DFT results

fluorite-type AuIn₂, (111)-oriented surface, 7.5 Å film by PBEsol => γ_surf 0.7 J m-2
HfMoO₅ [Cm], (010)-oriented surface, 7.7 Å film by r2SCAN => γ_surf 0.4 J m-2